Simulation summary

1. Si dangling bond backed by two O and one Si near the SiO2/Si(111) interface, 1.4 Å into the amorphous SiO2 from interface 1, total charge 0, reaction: Si-H + H′2 → Si-H′ + HH′: RPBE + transition-state theory with a kT/h prefactor (remark: one path at one site in one model; the same calculation in HSE06 missed its lab check) log10 of the zero-point-corrected forward rate per second (at 125 °C) -11.1, log10 of the zero-point-corrected forward rate per second (at 400 °C) -1.0, log10 of the zero-point-corrected reverse rate per second (at 125 °C) -11.0, log10 of the zero-point-corrected reverse rate per second (at 400 °C) -1.0
2. intact Al–O bond near the interface of amorphous Al2O3 on a β-Ga2O3(-201) substrate, 1.1 Å into the amorphous Al2O3 from interface 2, total charge 0, reaction: Al-O + H2 → Al-H + H-O: RPBE + transition-state theory with a kT/h prefactor (remark: one path at one site in one model; not checked against measurements) log10 of the zero-point-corrected forward rate per second (at 125 °C) -2.1, log10 of the zero-point-corrected forward rate per second (at 400 °C) 4.2
3. oxygen monovacancy in the near-interface region of nitrogen-incorporated SiO2 on the 4H-SiC polar faces, 0.4 Å into the amorphous SiO2 from interface 1, the Si face, (0001), of 4H-SiC against nitrided SiO2, total charge 0, reaction: Si-Si + HF → Si-F + H-Si: r2SCAN+rVV10 + transition-state theory with a kT/h prefactor (remark: one path at one site in one model; may include a change elsewhere in the stack; not checked against measurements) log10 of the zero-point-corrected forward rate per second (at 125 °C) 2.4, log10 of the zero-point-corrected forward rate per second (at 400 °C) 6.9, log10 of the zero-point-corrected reverse rate per second (at 125 °C) -16.7, log10 of the zero-point-corrected reverse rate per second (at 400 °C) -4.4
4. interface of SiO2 on Si0.5Ge0.5(001) (strained to match Si) with a nearby Si dangling bond whose three back bonds go to Ge, O and Si, 0.7 Å into the Si0.5Ge0.5 from interface 2, total charge 0, reaction: Si-H + HF → Si-F + H2: HISS + transition-state theory with a kT/h prefactor (remark: one path at one site in one model; not checked against measurements) log10 of the zero-point-corrected forward rate per second (at 125 °C) -3.7, log10 of the zero-point-corrected forward rate per second (at 400 °C) 3.3
5. regular Hf-O bond near the interface of orthorhombic HfO2(100) on amorphous SiO2, 0.6 Å into the orthorhombic HfO2 from interface 1, total charge 0, reaction: Hf-O + H2 → Hf-H + H-O: HSE06 + transition-state theory with a kT/h prefactor (remark: one path at one site in one model; not checked against measurements) log10 of the zero-point-corrected forward rate per second (at 125 °C) -8.2, log10 of the zero-point-corrected forward rate per second (at 400 °C) 0.7, log10 of the zero-point-corrected reverse rate per second (at 125 °C) 3.0, log10 of the zero-point-corrected reverse rate per second (at 400 °C) 7.3
6. a Si dangling bond (backed by three Si) near the interface of HfO2 on Si(001), 0.6 Å into the Si from interface 1, the upper (001) face of Si against HfO2, total charge 0, reaction: Si-H + H′2 → Si-H′ + HH′: RPBE + transition-state theory with a kT/h prefactor (remark: one path at one site in one model; an end point may not be fully relaxed; more than one step, with one saddle converged; the same calculation in HSE06 missed its lab check) log10 of the zero-point-corrected forward rate per second (at 125 °C) -11.7, log10 of the zero-point-corrected forward rate per second (at 400 °C) -1.4, log10 of the zero-point-corrected reverse rate per second (at 125 °C) -11.5, log10 of the zero-point-corrected reverse rate per second (at 400 °C) -1.3
7. regular Hf-O bond near the interface of HfO2/nitrided SiO2 on Si(001), 1.1 Å into the amorphous SiO2 from interface 2, the first interface of SiO2 with HfO2, total charge 0, reaction: Hf-O + HF → Hf-F + H-O: RPBE + transition-state theory with a kT/h prefactor (remark: one path at one site in one model; may include a change elsewhere in the stack; no saddle lies above both ends; not checked against measurements) log10 of the zero-point-corrected forward rate per second (at 125 °C) -12.6, log10 of the zero-point-corrected forward rate per second (at 400 °C) -1.9
8. Ge dangling bond back-bonded to two Ge and one O near the Al2O3/Ge(001) interface, 0.3 Å into the Ge from interface 2, the lower (001) face of Ge against Al2O3, total charge 0, reaction: Ge-H + H2O → Ge-OH + H2: RPBE + transition-state theory with a kT/h prefactor (remark: one path at one site in one model; not checked against measurements) log10 of the zero-point-corrected forward rate per second (at 125 °C) -5.7, log10 of the zero-point-corrected forward rate per second (at 400 °C) 2.1, log10 of the zero-point-corrected reverse rate per second (at 125 °C) 5.3, log10 of the zero-point-corrected reverse rate per second (at 400 °C) 8.6